First-principles data

Crystal & Symmetry & Case & Method & Remark & Result \\
\hline
AlTiZnGa & Pmmm & - & HSE06 hybrid DFT & - & mean atomic volume 15 Å³ per atom \\
vanadium germanide V$_7$Ge & Pm$\bar{3}$ & - & PET-OMat-S (machine-learned potential) & without LO-TO splitting & top zone-centre optical mode 300 cm^-1 \\
magnesium selenide MgSe$_2$ & I4/mcm & - & r2SCAN meta-GGA & - & mean atomic volume 21 Å³ per atom \\
Mg3ZnO4 & C2/m & at 6 GPa & HSEsol & - & calculated energy band gap 5.3 eV \\
intermetallic BaGa$_4$Zn$_3$ & P4/mmm & - & r2SCAN meta-GGA & - & mean atomic volume 20 Å³ per atom \\
intermetallic SrMgAgSn$_2$ & I$\bar{4}$m2 & - & r2SCAN meta-GGA & - & lowest zone-centre optic mode frequency (negative when imaginary) 40.93 cm^-1 \\
sodium thallium indium iodide Na$_2$TlInI$_4$ & P2/m & - & WC & - & calculated lowest direct bandgap 2.291 eV \\
aluminum gallium telluride Al$_3$GaTe$_6$ & P1 & - & r2SCAN meta-GGA & - & heat of formation -0.5 eV per atom \\
MgCdGe2P3As & P1 & +4.5% uniaxial strain along [010], other dimensions held & DFT (PBEsol) & doubtful & static relative permittivity 15 \\
BaCdBO$_3$F & P$\bar{6}$ & on the lattice of BaZnBO3F & r2SCAN meta-GGA & without LO-TO splitting & top zone-centre optical mode 1308 cm^-1 \\
Ag$_6$TeO$_6$ (silver orthotellurate) & R$\bar{3}$ & - & TASK & - & average electron effective mass 0.52 m₀ \\
C$_2$H$_3$AuClN & P2$_1$/m & - & rVV10 & - & mean atomic volume 14 Å³ per atom \\
copper titanium fluoride Cu$_2$TiF$_6$ & P$\bar{3}$1m & - & r2SCAN meta-GGA & - & heat of formation -2.5 eV per atom \\
SrZrSO6 & P312 & - & MACE-MPA-0 (machine-learned potential) & - & mean atomic volume 14 Å³ per atom \\
Hf3TiSn2 & Fmm2 & - & r2SCAN meta-GGA & - & density of states within about 0.2 eV of the Fermi energy 0.370 states/eV per atom; shear modulus (VRH average) 63.16 GPa; VRH Young's modulus 160.8 GPa; Poisson's ratio (Hill) 0.273; speed of sound (longitudinal, polycrystalline) 4.367 km s⁻¹; polycrystalline transverse sound velocity 2.440 km s⁻¹ \\
gallium tin iodide Ga$_2$SnI$_6$ & R3 & - & PBEsol+D3(BJ) & doubtful: it includes the strain energy of another functional's geometry & heat of formation -0.8 eV per atom \\